When Cd3 Mg1 S1 Te3 in Cm, No. 8 is calculated with DFT-HSE06, the heat of formation is -0.76 eV/atom. When Ca2 Ge1 Se4 Sn1 in P2/m, No. 10 is calculated with DD-PBE0, the calculated Eg^dir is 1.459 eV. We ran DFT-r2SCAN on YHfAu₄ intermetallic in P4/mmm, No. 123 and found that its mean atomic volume is 19.5 Å³/atom. When the sodium hafnium tungsten oxide Na₂HfWO₆ in R3̄, No. 148 is calculated with MACE-MPA-0 (machine-learned potential), the mean atomic volume is 12.5 Å³/atom. When O5 S1 Sb1 Sc1 Zn2 in P1, No. 1 is calculated with DFT-PBEsol, the bulk modulus is 149 GPa. We ran PBEsol+D3(BJ)-ATM on LiRh2In in Fm-3m (remark: without LO-TO splitting) and found that its highest Γ-point phonon frequency is 405 cm⁻¹. When Al2 As1 B1 P2 in I4̄m2, No. 119 is calculated with DFT-PBEsol, the hole eff. mass (directional harmonic avg.) is 0.288 mₑ, the modulus of rigidity (Hill average) is 53.96 GPa, the aggregate Young's modulus Y (VRH) is 136.6 GPa, the C11 is 176.8 GPa and the C12 is 35.23 GPa. When RbK2NaBr4 in P2/m (+3% biaxial strain in the (001) plane) is calculated with DFT-r2SCAN, the lowest Γ-point phonon frequency excluding acoustic modes (imaginary reported as negative) is 36.92 cm⁻¹, the mean electronic dielectric constant ε∞ is 2.467 and the isotropically averaged refractive index n(λ → ∞) is 1.571.